First-principles data

Sr2BeSi2O7 in P-421m by r²SCAN → electronic permittivity by r2SCAN 2.82
Ca2BeN2 in P21/c by r²SCAN → electronic permittivity by r2SCAN 5.19
MgSnSb2 in I-42d by r²SCAN → electronic permittivity by r2SCAN 11.92
Cu2BeGeTe4 in I-4 by r²SCAN → electronic permittivity by r2SCAN 14.04